DFT results

## Y4SnTe3 [Cmmm]
r²SCAN+rVV10 results
theoretical density: 6.04 g/cm³
formation energy with respect to competing phases: 4 meV per atom
cohesive energy (E$_{coh}$): 4.99 eV atom⁻¹
density of states at the Fermi energy: 0.36 per eV per atom